First-principles data

transition-state theory on PBEsol predicts that a single Si adatom on the Rh(110) surface (remark: the same calculation in r2SCAN+rVV10 missed its lab check on barriers) has an adatom hop rate per path along the second-easiest diffusion direction at 25 °C of 1.7e-13 s⁻¹, an adatom hop rate per path along the second-easiest diffusion direction at 100 °C of 2.1e-08 s⁻¹, an adatom hop rate per path along the second-easiest diffusion direction at 250 °C of 0.013 s⁻¹ and an adatom hop rate per path along the second-easiest diffusion direction at 400 °C of 22 s⁻¹.

transition-state theory on PBEsol predicts that a single Os adatom on the Ru(10-10) surface (remark: the same calculation in r2SCAN+rVV10 missed its lab check on barriers; functionals disagree on its spin) has an adatom hop rate per path along the second-easiest diffusion direction at 25 °C of 1.3e-11 s⁻¹, an adatom hop rate per path along the second-easiest diffusion direction at 100 °C of 5.6e-07 s⁻¹, an adatom hop rate per path along the second-easiest diffusion direction at 250 °C of 0.11 s⁻¹ and an adatom hop rate per path along the second-easiest diffusion direction at 400 °C of 90 s⁻¹.

transition-state theory on HSE06//r2SCAN+rVV10 with r2SCAN+rVV10's prefactor predicts that a single Na adatom on clean AlN(10-10) (remark: the same calculation in r2SCAN+rVV10 missed its lab check on barriers) has an adatom hop rate per path along the second-easiest diffusion direction at 25 °C of 14 s⁻¹, an adatom hop rate per path along the second-easiest diffusion direction at 100 °C of 3800 s⁻¹, an adatom hop rate per path along the second-easiest diffusion direction at 250 °C of 2.2e+06 s⁻¹ and an adatom hop rate per path along the second-easiest diffusion direction at 400 °C of 7.6e+07 s⁻¹.

transition-state theory on PBEsol gives a single Mg adatom on clean GaN(10-10) (remark: the same calculation in r2SCAN+rVV10 missed its lab check on barriers; the adatom is metastable, as it's lower once it enters or rearranges the surface; the prefactor is assumed, and may be tenfold off) an adatom hop rate per path along the second-easiest diffusion direction at 25 °C of 9.5e-07 s⁻¹, an adatom hop rate per path along the second-easiest diffusion direction at 100 °C of 0.0072 s⁻¹, an adatom hop rate per path along the second-easiest diffusion direction at 250 °C of 210 s⁻¹ and an adatom hop rate per path along the second-easiest diffusion direction at 400 °C of 65000 s⁻¹.

transition-state theory on r2SCAN+rVV10 with PBEsol's prefactor predicts that a single H adatom on the Ir(110) surface (remark: this method missed its lab check on barriers; the program warned about an electronic state; the slab's magnetism may be an artefact) has an adatom hop rate per path along the second-easiest diffusion direction at 25 °C of 1.3e+07 s⁻¹, an adatom hop rate per path along the second-easiest diffusion direction at 100 °C of 2.1e+08 s⁻¹, an adatom hop rate per path along the second-easiest diffusion direction at 250 °C of 5.7e+09 s⁻¹ and an adatom hop rate per path along the second-easiest diffusion direction at 400 °C of 3.7e+10 s⁻¹.

transition-state theory on RPBE predicts that the Ru adatom on pseudomorphic 2 ML Rh/Cu(111) (remark: not checked against measurements; the adatom is metastable, as it's lower once it enters or rearranges the surface; the adatom is partly embedded, or the surface buckles under it; probably depends on the cell's size; functionals disagree on its spin; the added element's arrangement is assumed; the prefactor is assumed, and may be tenfold off) has an adatom hop rate per path along the second-easiest diffusion direction at 25 °C of 7.9e+10 s⁻¹ and an adatom hop rate per path along the second-easiest diffusion direction at 100 °C of 2.4e+11 s⁻¹.

transition-state theory on RPBE with PBEsol's prefactor gives a single Sn adatom on the W(211) surface (remark: the same calculation in r2SCAN+rVV10 missed its lab check on barriers) an adatom hop rate per path along the second-easiest diffusion direction at 25 °C of 2.1e-10 s⁻¹, an adatom hop rate per path along the second-easiest diffusion direction at 100 °C of 5.7e-06 s⁻¹, an adatom hop rate per path along the second-easiest diffusion direction at 250 °C of 0.66 s⁻¹ and an adatom hop rate per path along the second-easiest diffusion direction at 400 °C of 430 s⁻¹.